With ωB97X-D3(BJ), we obtain for gaseous Se(NCO)2⁺ (doublet, cation of: bis(isocyanato)selenium) a ZPVE of 0.746 eV, a lowest harmonic frequency of 67 cm⁻¹ and a highest ν_harm of 2382 cm⁻¹.
Calculations on the etch step *ReCl2 + *Cl → ReCl3(g) (the Re is an adatom, and takes Cl from the terrace) on Re(0001) with 1.0 Cl per nm² on its terrace (1.05 nm² cell) with transition-state theory on r²SCAN+rVV10 (remark: not checked against measurements; a higher saddle may lie on the way; the products lie above the transition state) yield a log10 of the barrier-crossing rate constant in s⁻¹ at 25 °C of -6.4, a log10 of the barrier-crossing rate constant in s⁻¹ at 250 °C of 2.0 and a log10 of the barrier-crossing rate constant in s⁻¹ at 600 °C of 6.4.
With optB88-vdW//rev-vdW-DF2, we obtain for Ir(CH2CHCH2)3* → Ir(CH2CHCH2)2(CH2CHCH)* + H* on Ir(111) (remark: the same calculation in rev-vdW-DF2 missed its lab check; the barrier may be too low, as DFT didn't follow the whole path; no saddle, as the path falls straight to the products) an energy barrier of the proposed pathway from the adsorbed reactant of 0.31 eV and an Ea,app along the proposed path (gas-phase reactant as reference) of -1.10 eV.
Calculations on the jump of one solute Rh atom into a neighboring Ta vacancy in Ta [Im-3m] (jump distance 2.86 Å, fractional displacement (0.5, 0.5, 0.5)) with RPBE + a wind-force scattering model (remark: the same calculation in r2SCAN missed its lab check; its sign is often wrong in transition metals) yield an electron-wind coefficient K = Z*_wind ρ for current along the jump (negative for a push along the electron flow) of 66 μΩ cm.
Calculations on an isolated Co adatom on a 1T-SnS2 monolayer with r²SCAN+rVV10 (remark: may depend on the cell and k-mesh) yield a distance to the closest S atom at the transition state for the easiest surface hop of 2.22 Å, a height above the topmost atom of the clean surface at the saddle point of the lowest-barrier hop of 0.93 Å, a Bader charge at the saddle point of the lowest-barrier hop of 0.67 e and an absolute Hirshfeld spin moment of the adatom at the saddle point of the easiest hop of 1.86 μ_B.
With PBEsol on r²SCAN+rVV10 geometries, we obtain for a freestanding (011)-oriented HfO2 thin film 8 cation layers thick, cut from the ferroelectric orthorhombic Pca2_1 phase (polar axis along c, 3 HF adsorbed on each surface per 37 Å² cell) (remark: not checked against measurements; includes the effect of the field from its faces' net charge) a slab energy in excess of the bulk crystal and free HF at 0 K, divided by the total area of both surfaces of -0.700 J/m2 and an energy above the monoclinic bulk (space group P21/c), with HF referenced to the free molecule at 0 K of -142.9 meV per cation.
With scalar-relativistic r²SCAN, we obtain for the F–Cd pair (neutral atoms, isolated) (lowest of the calculated electronic states) an energy of the next electron configuration found above the lowest at 0.6 Å separation of 0.91 eV, an energy of the next electron configuration found above the lowest at 0.7 Å separation of 0.51 eV, an energy of the next electron configuration found above the lowest at 0.8 Å separation of 0.65 eV, an energy of the next electron configuration found above the lowest at 0.9 Å separation of 0.79 eV and an energy of the next electron configuration found above the lowest at 1 Å separation of 0.35 eV.
Calculations on Na dissolved interstitially in a-Si:H with 10% H (total charge +1, sample mean over the set of cells) with PBEsol on r²SCAN geometries (remark: not checked against measurements; a learned potential made the glass; a saddle is unconfirmed) yield a migration barrier over 10 Å from the lowest-energy site of 1.72 eV.
Calculations on an O atom (bonded to H and C, and to Rh of the surface) of intact adsorbed MeOH on adsorbate-free Rh(111) (1.01 nm⁻² coverage) with PBEsol ΔSCF on r²SCAN+rVV10 geometries (remark: not checked against measurements) yield a core-level O 1s binding-energy shift (relative to O bonded to H and C in gaseous MeOH, after adding the adsorbate-free surface's work function) of -0.96 eV.
With r²SCAN+rVV10, we obtain for tetragonal (P42/nmc) ZrO2 with Gd on 6.25% of the cation sites and compensating vacancies on 1.56% of the O sites (clamped to the polar phase's (001) plane at +3% biaxial strain, in its own lowest orientation, one quasi-random Zr30Gd2O63 cell) (remark: the tetragonal cell is distorted, and is tetragonal only on average) a unit-cell volume per cation site of 36.10 Å3 and an average in-plane normal stress, (σ1 + σ2)/2, tension positive of 6.4 GPa.
Calculations on the reaction Co(tmeda)* → Co* + tmeda* on Si-terminated CoSi2(111) precovered with 2.7 Co per nm² (1.12 nm² cell, tmeda: tetramethylethylenediamine) with rev-vdW-DF2 (remark: this method missed its lab check on clean surfaces' barriers; the barrier may be far too high, as the path may not begin at the reactant's lowest pose) yield an energy barrier for the surface reaction from the adsorbed initial state of 1.28 eV, a reverse Ea relative to isolated adsorbed products of 1.25 eV and a coverage-induced shift of the transition-state energy from its clean-surface value, both relative to the gas phase of 0.41 eV.
With PBE0-D3(BJ)//ωB97X-D3(BJ), we obtain for the gas-phase dissociative electron attachment e⁻ + Te(SiMe3)2 → Te(SiMe3) + SiMe3⁻ (remark: not checked against measurements) a thermochemical onset at 0 K of 2.21 eV.